Simulation summary

1. a-InGaZnO$_4$ at a low density of 5.24 g/cm³, Ga atom (bonded to 4 O; 2.97 Å from the defect) at an O vacancy holding one H (charge -1; as H on metal; the missing O was bonded to 2 In and 2 Zn; nearest metals Zn at 2.1 Å, In at 2.2 Å, In at 2.3 Å, Zn at 2.3 Å and Ga at 3.4 Å): LAK on r2SCAN geometries (remark: such values missed their lab check; a learned potential made the glass; it may ionize in a larger cell; metals trap two of the electrons, and in HSE06 such forms are almost never as stable as charge +1) quadrupole coupling C_Q of ⁷¹Ga 15.1 MHz